{"compound": "hydroxylated (0001) face of hexagonal wurtzite ZnO with OH in bridging positions at 5.6 groups per nm²", "system": "reaction MoO2Cl2 → MoO2Cl* + Cl*, 1.08 nm² cell", "method": "r²SCAN+rVV10", "remark": "other bonds change too; the polar slab has an unscreened field", "atoms-in-molecules (AIM) charge of the reacting Zn atom at the transition state [e]": 1.31, "atoms-in-molecules (AIM) charge of the reacting O atom at the transition state [e]": -1.02, "atoms-in-molecules (AIM) charge of the reacting Mo atom at the transition state [e]": 2.58, "atoms-in-molecules (AIM) charge of the reacting Cl atom at the transition state [e]": -0.69}
{"compound": "(110)-oriented ZnF₂ surface", "system": "ligand transfer F* + SiCl2(CH3)2 → Cl* + SiFCl(CH3)2, which hands Cl to a top Zn atom (originally bonded to 5 F), 1.65 nm² cell", "method": "r²SCAN+rVV10", "atomic charge of the reacting Zn atom at the transition state from Bader analysis [e]": 1.46, "atomic charge of the reacting F atom at the transition state from Bader analysis [e]": -0.84, "atomic charge of the reacting Si atom at the transition state from Bader analysis [e]": 2.93, "atomic charge of the reacting Cl atom at the transition state from Bader analysis [e]": -0.66}
{"compound": "amorphous-phase InGaZnO₄ with a clean, unfunctionalized surface", "system": "etch step *ZnCl + HCl(g) → *ZnCl-Cl + H (on 1 O) (HCl splitting its H-Cl bond; once the site has reacted with 1 HCl), at a site with one Zn that starts bonded to O at 1.96, O at 1.97, O at 2.05 and Cl at 2.30 Å, 1.16 nm² cell", "method": "r²SCAN+rVV10", "remark": "one patch of a glass that a learned potential made; the reference surface relaxed to a lower form; charges from the smooth valence density", "Bader effective charge of the reacting Zn atom at the reaction's saddle point [e]": 1.27, "Bader effective charge of the reacting O atom at the reaction's saddle point [e]": -1.25, "Bader effective charge of the reacting Cl atom at the reaction's saddle point [e]": -0.55, "Bader effective charge of the reacting H atom at the reaction's saddle point [e]": 0.47}